First-principles data

amorphous MoO3 with 4.1 OH per nm² (a model of molybdenum's native oxide), carrying the product of Ru(chd)(CO)3 → Ru(chd)(CO)2* + CO, reaction Ru(chd)(CO)2* + H2 → Ru(chd)(CO)2(H2) (which leaves the surface), 1.46 nm² cell, gas at 10 Pa by transition-state theory on rev-vdW-DF2//r²SCAN+rVV10 (remark: not checked against measurements; a spin crossing wasn't calculated; its electronic state is in doubt; no saddle was found; one patch of a glass that a learned potential made; the barrier from the intact adsorbed state is unknown; the precursor's own reaction is doubtful) → log10 of net reaction events per site per second at 150 °C, disregarding competing reactions -6.0, log10 of net reaction events per site per second at 250 °C, disregarding competing reactions -3.3, log10 of net reaction events per site per second at 350 °C, disregarding competing reactions -1.5, log10 of net reaction events per site per second at 450 °C, disregarding competing reactions -0.3
Si0.5Ge0.5(100), with OH on each dimer's Si and H on its Ge, on alternate sides of the row, reaction Ge-H* + Ru(tmm)(CO)3 → Ge-Ru(CO)3(tmm·H)* (Ru(tmm)(CO)3 = tricarbonyl(trimethylenemethane)ruthenium), 1.22 nm² cell, gas at 10 Pa by transition-state theory on r²SCAN+rVV10 (remark: this method missed its lab check on sticking probabilities; one random arrangement of the alloy) → log10 of net reaction events per site per second at 150 °C, disregarding competing reactions -14.3, log10 of net reaction events per site per second at 250 °C, disregarding competing reactions -11.7, log10 of net reaction events per site per second at 350 °C, disregarding competing reactions -9.9, log10 of net reaction events per site per second at 450 °C, disregarding competing reactions -8.9
a-Al₂O₃ with a surface OH coverage of 7.2 per nm², reaction O-[C4H11Si]* + MoO2Cl2 → O-MoOCl2(O[C4H11Si])* at a full inhibitor layer of butylsilane (bound by SiH3(nBu) + H* → SiC4H11* + H2; 2.7 per nm²), less one molecule per cell,, cell footprint 1.11 nm², gas pressure set to 10 Pa by transition-state theory on rev-vdW-DF2//r²SCAN+rVV10 (remark: not checked against measurements; an unconfirmed saddle; one patch of a glass that a learned potential made; the product can fall back, so it assumes a further step that takes 1 s; the slab has a lower form; the top may be a constrained point on the way into the layer; with estimated vibrations) → log10 of net reaction events per site per second at 250 °C, disregarding competing reactions -6.0, log10 of net reaction events per site per second at 400 °C, disregarding competing reactions -7.9, log10 of net reaction events per site per second at 550 °C, disregarding competing reactions -9.1
amorphous HfO2 with 6.7 OH per nm², reaction O-[C3H9Si]* + Hf(OtBu)4 → O-Hf(OtBu)3* + [C3H9Si]OtBu (Hf(OtBu)4 = tetrakis(tert-butoxo)hafnium) at a full inhibitor layer of (dimethylamino)trimethylsilane (bound by SiMe3(NMe2) + H* → SiC3H9* + C2H7N; 2.5 per nm²), 1.19 nm² cell, gas at 10 Pa by transition-state theory on rev-vdW-DF2//r²SCAN+rVV10 (remark: not checked against measurements; crowded by its periodic images; one patch of a glass that a learned potential made; with estimated vibrations) → log10 of net reaction events per site per second at 150 °C, disregarding competing reactions -23.5, log10 of net reaction events per site per second at 250 °C, disregarding competing reactions -20.3, log10 of net reaction events per site per second at 350 °C, disregarding competing reactions -18.1
Mo (110), bare, reaction [C6H5N]H* + Ta(NtBu)(NMe2)3 → [C6H5N]Ta(NtBu)(NMe2)2* + HNMe2 (Ta(NtBu)(NMe2)3 = (tert-butylimido)tris(dimethylamido)tantalum) at a full inhibitor layer of aniline (bound by aniline → C6H6N* + ½ H2; 2.6 per nm²), cell footprint 1.54 nm², gas pressure set to 10 Pa by transition-state theory on rev-vdW-DF2//r²SCAN+rVV10 (remark: not checked against measurements; with estimated vibrations) → log10 of net reaction events per site per second at 150 °C, disregarding competing reactions -14.4, log10 of net reaction events per site per second at 250 °C, disregarding competing reactions -12.9, log10 of net reaction events per site per second at 350 °C, disregarding competing reactions -11.8
Si(100)-(2×1), with one NH2 and one H on each dimer, and every NH2 on the same side of the row, reaction Ru(dmbd)(CO)3 → Ru(dmbd)(CO)2* + CO (Ru(dmbd)(CO)3 = tricarbonyl(2,3-dimethylbutadiene)ruthenium), 1.18 nm² cell, gas at 10 Pa by transition-state theory on rev-vdW-DF2//r²SCAN+rVV10 (remark: this method missed its lab check on sticking probabilities) → log10 of net reaction events per site per second at 150 °C, disregarding competing reactions -14.1, log10 of net reaction events per site per second at 250 °C, disregarding competing reactions -11.6, log10 of net reaction events per site per second at 350 °C, disregarding competing reactions -9.9, log10 of net reaction events per site per second at 450 °C, disregarding competing reactions -8.6
hydroxylated hexagonal La₂O₃(0001) (10.0 OH/nm²), reaction MoO2Cl2 → MoO2Cl* + Cl* at a full inhibitor layer of butanethiol (bound by BuSH + OH* → C4H9S* + H2O; 5.8 per nm²), cell footprint 1.20 nm², gas pressure set to 10 Pa by transition-state theory on rev-vdW-DF2//r²SCAN+rVV10 (remark: not checked against measurements; from a constrained structure, not a true saddle; includes a rearrangement of the surface; other bonds change too; the product can fall back, so it assumes a further step that takes 1 s; the slab has a lower form; the surface has many forms, and lower ones may exist; with estimated vibrations) → log10 of net reaction events per site per second at 250 °C, disregarding competing reactions -27.1, log10 of net reaction events per site per second at 400 °C, disregarding competing reactions -24.2, log10 of net reaction events per site per second at 550 °C, disregarding competing reactions -22.5
Cu (111), bare, reaction [C4H9S]* + Cu(hfac)2 → hfac* + [C4H9S]Cu(hfac)* (Cu(hfac)2 = bis(hexafluoroacetylacetonato)copper) at a full inhibitor layer of butanethiol (bound by BuSH → C4H9S* + ½ H2; 6.1 per nm²), cell footprint 1.48 nm², gas pressure set to 10 Pa by transition-state theory on r²SCAN+rVV10 (remark: not checked against measurements; a higher saddle may lie on the way; a product has no bond to the surface, and might desorb; a surface atom is drawn up, over an unknown barrier; an inhibitor lifts off the surface, over an unknown barrier; from a constrained structure, not a true saddle; includes a rearrangement of the surface; the product can fall back, so it assumes a further step that takes 1 s; the top may be a constrained point on the way into the layer; with estimated vibrations) → log10 of net reaction events per site per second at 150 °C, disregarding competing reactions -24.2, log10 of net reaction events per site per second at 250 °C, disregarding competing reactions -21.5, log10 of net reaction events per site per second at 350 °C, disregarding competing reactions -20.3